| Crystal | Symmetry | Functional | Result | measured |
|---|---|---|---|---|
| YInO3 | Pnma | r2SCAN meta-GGA | strongest Raman line 420 cm-1; strongest Raman line percent of area 16; strongest Raman line efficiency 42 ×10⁻⁹ per cm per sr; total Raman efficiency 260 ×10⁻⁹ per cm per sr; mean electronic permittivity 4.22 | - |
| YSc(AsO4)2 | I-4m2, tetragonal | r2SCAN meta-GGA | strongest Raman line 916 cm-1; strongest Raman line percent of area 25; strongest Raman line efficiency 130 ×10⁻⁹ per cm per sr; total Raman efficiency 510 ×10⁻⁹ per cm per sr; mean electronic permittivity 3.59 | - |
| Sr2B5O9(OH)·H2O | P1, triclinic | r2SCAN meta-GGA | strongest Raman line 3786 cm-1; strongest Raman line percent of area 7; strongest Raman line efficiency 6.3 ×10⁻⁹ per cm per sr; total Raman efficiency 94 ×10⁻⁹ per cm per sr; mean electronic permittivity 2.64 | - |
| PrNi2 | Fd-3m, cubic | r2SCAN meta-GGA | strongest Raman line 142 cm-1 | - |
| CdAl4P4Se | R3m, rhombohedral | r2SCAN meta-GGA | strongest Raman line 429 cm-1; strongest Raman line percent of area 24; strongest Raman line efficiency 110 ×10⁻⁹ per cm per sr; total Raman efficiency 460 ×10⁻⁹ per cm per sr; mean electronic permittivity 7.21 | - |
| baddeleyite-type titanium dioxide | P21/c, monoclinic | r2SCAN meta-GGA | strongest Raman line 239 cm-1; strongest Raman line percent of area 20; strongest Raman line efficiency 1200 ×10⁻⁹ per cm per sr; total Raman efficiency 6300 ×10⁻⁹ per cm per sr; mean electronic permittivity 6.89 | TiO2 (rutile, P42/mnm): electronic permittivity = 7.37 (weighted mean over directions) |
| ZnBeS2 | R3m, rhombohedral | r2SCAN meta-GGA | strongest Raman line 361 cm-1; strongest Raman line percent of area 49; strongest Raman line efficiency 120 ×10⁻⁹ per cm per sr; total Raman efficiency 240 ×10⁻⁹ per cm per sr; mean electronic permittivity 5.19 | - |
| Na2ZnSi2O6 | Fdd2 | r2SCAN meta-GGA | strongest Raman line 404 cm-1; strongest Raman line percent of area 18; strongest Raman line efficiency 15 ×10⁻⁹ per cm per sr; total Raman efficiency 83 ×10⁻⁹ per cm per sr; mean electronic permittivity 2.50 | - |
| Sr4Sn3O10 | I4/mmm, tetragonal | r2SCAN meta-GGA | strongest Raman line 613 cm-1; strongest Raman line percent of area 62; strongest Raman line efficiency 53 ×10⁻⁹ per cm per sr; total Raman efficiency 86 ×10⁻⁹ per cm per sr; mean electronic permittivity 3.76 | - |
| AlGeP | P3m1, trigonal | r2SCAN meta-GGA | strongest Raman line 299 cm-1; strongest Raman line percent of area 61; strongest Raman line efficiency 3200 ×10⁻⁹ per cm per sr; total Raman efficiency 5300 ×10⁻⁹ per cm per sr; mean electronic permittivity 9.80 | - |
| Sr2SmSbO6 | P21/c, monoclinic | r2SCAN meta-GGA | strongest Raman line 729 cm-1; strongest Raman line percent of area 35; strongest Raman line efficiency 100 ×10⁻⁹ per cm per sr; total Raman efficiency 300 ×10⁻⁹ per cm per sr; mean electronic permittivity 3.76 | - |
| GaAlP2 | P-4m2, tetragonal | r2SCAN meta-GGA | strongest Raman line 348 cm-1; strongest Raman line percent of area 49; strongest Raman line efficiency 370 ×10⁻⁹ per cm per sr; total Raman efficiency 760 ×10⁻⁹ per cm per sr; mean electronic permittivity 8.33 | - |
| orthorhombic potassium tetrafluoroborate | - | r2SCAN meta-GGA | strongest Raman line 772 cm-1; strongest Raman line percent of area 56; strongest Raman line efficiency 10 ×10⁻⁹ per cm per sr; total Raman efficiency 19 ×10⁻⁹ per cm per sr; mean electronic permittivity 1.82 | - |
| P2TeS6 | R3 | r2SCAN+rVV10 and r2SCAN | strongest Raman line 239 cm-1; strongest Raman line percent of area 36; strongest Raman line efficiency 6400 ×10⁻⁹ per cm per sr; total Raman efficiency 18000 ×10⁻⁹ per cm per sr; mean electronic permittivity 7.79 | - |
| NaH6TeO6F | R3, rhombohedral | r2SCAN+rVV10 and r2SCAN | strongest Raman line 661 cm-1; strongest Raman line percent of area 20; strongest Raman line efficiency 110 ×10⁻⁹ per cm per sr; total Raman efficiency 550 ×10⁻⁹ per cm per sr; mean electronic permittivity 2.55 | - |
| Y4MgS7 | Cm, monoclinic | r2SCAN meta-GGA | strongest Raman line 337 cm-1; strongest Raman line percent of area 10; strongest Raman line efficiency 88 ×10⁻⁹ per cm per sr; total Raman efficiency 840 ×10⁻⁹ per cm per sr; mean electronic permittivity 6.23 | - |
| NiGe | P63/mmc | r2SCAN meta-GGA | strongest Raman line 175 cm-1 | - |
| Ca4BiAsO | I4mm, tetragonal | r2SCAN meta-GGA | strongest Raman line 140 cm-1; strongest Raman line percent of area 23; strongest Raman line efficiency 160 ×10⁻⁹ per cm per sr; total Raman efficiency 670 ×10⁻⁹ per cm per sr; mean electronic permittivity 7.69 | - |
| CrO2F2 | P21/c | r2SCAN+rVV10 and r2SCAN | strongest Raman line 1091 cm-1; strongest Raman line percent of area 27; strongest Raman line efficiency 370 ×10⁻⁹ per cm per sr; total Raman efficiency 1300 ×10⁻⁹ per cm per sr; mean electronic permittivity 3.03 | - |
| Nb2Co2InSb | I-42d, tetragonal | r2SCAN meta-GGA | strongest Raman line 207 cm-1; strongest Raman line percent of area 37; strongest Raman line efficiency 7500 ×10⁻⁹ per cm per sr; total Raman efficiency 21000 ×10⁻⁹ per cm per sr; mean electronic permittivity 22.73 | - |
| C3H5N5O3Zn | Cc, monoclinic | r2SCAN+rVV10 and r2SCAN | strongest Raman line 719 cm-1; strongest Raman line percent of area 11; strongest Raman line efficiency 55 ×10⁻⁹ per cm per sr; total Raman efficiency 490 ×10⁻⁹ per cm per sr; mean electronic permittivity 2.79 | - |
| MgZn4Se5 | P3m1 | r2SCAN meta-GGA | strongest Raman line 53 cm-1; strongest Raman line percent of area 28; strongest Raman line efficiency 21 ×10⁻⁹ per cm per sr; total Raman efficiency 74 ×10⁻⁹ per cm per sr; mean electronic permittivity 5.86 | - |
| BaSrTiO4 | I4mm, tetragonal | r2SCAN meta-GGA | strongest Raman line 551 cm-1; strongest Raman line percent of area 42; strongest Raman line efficiency 150 ×10⁻⁹ per cm per sr; total Raman efficiency 360 ×10⁻⁹ per cm per sr; mean electronic permittivity 4.66 | - |
| Mg2ScSbO6 | R3, rhombohedral | r2SCAN meta-GGA | strongest Raman line 721 cm-1; strongest Raman line percent of area 35; strongest Raman line efficiency 100 ×10⁻⁹ per cm per sr; total Raman efficiency 290 ×10⁻⁹ per cm per sr; mean electronic permittivity 3.68 | - |
| Li2GeF6 | P321 | r2SCAN meta-GGA | strongest Raman line 619 cm-1; strongest Raman line percent of area 66; strongest Raman line efficiency 37 ×10⁻⁹ per cm per sr; total Raman efficiency 57 ×10⁻⁹ per cm per sr; mean electronic permittivity 2.04 | - |
| pseudowollastonite-type strontium metasilicate | - | r2SCAN meta-GGA | strongest Raman line 975 cm-1; strongest Raman line percent of area 28; strongest Raman line efficiency 29 ×10⁻⁹ per cm per sr; total Raman efficiency 100 ×10⁻⁹ per cm per sr; mean electronic permittivity 2.64 | - |
| calcium phosphide (Ca3P2) | C2/m, monoclinic | r2SCAN+rVV10 and r2SCAN | strongest Raman line 253 cm-1; strongest Raman line percent of area 20; strongest Raman line efficiency 300 ×10⁻⁹ per cm per sr; total Raman efficiency 1500 ×10⁻⁹ per cm per sr; mean electronic permittivity 6.33 | - |
| Y2HfO5 | Pnma, orthorhombic | r2SCAN meta-GGA | strongest Raman line 367 cm-1; strongest Raman line percent of area 16; strongest Raman line efficiency 46 ×10⁻⁹ per cm per sr; total Raman efficiency 280 ×10⁻⁹ per cm per sr; mean electronic permittivity 4.00 | - |
| ilmenite cadmium titanate | - | r2SCAN meta-GGA | strongest Raman line 318 cm-1; strongest Raman line percent of area 27; strongest Raman line efficiency 580 ×10⁻⁹ per cm per sr; total Raman efficiency 2100 ×10⁻⁹ per cm per sr; mean electronic permittivity 5.18 | - |
| NiAs-type PtSn | P63/mmc | r2SCAN meta-GGA | strongest Raman line 140 cm-1 | - |
| Au3TaTe4 | P-43m | r2SCAN+rVV10 and r2SCAN | strongest Raman line 160 cm-1; strongest Raman line percent of area 51; strongest Raman line efficiency 8700 ×10⁻⁹ per cm per sr; total Raman efficiency 17000 ×10⁻⁹ per cm per sr; mean electronic permittivity 9.64 | - |
| Li2SO4·H2O | P21, monoclinic | r2SCAN meta-GGA | strongest Raman line 1001 cm-1; strongest Raman line percent of area 35; strongest Raman line efficiency 48 ×10⁻⁹ per cm per sr; total Raman efficiency 140 ×10⁻⁹ per cm per sr; mean electronic permittivity 2.19 | - |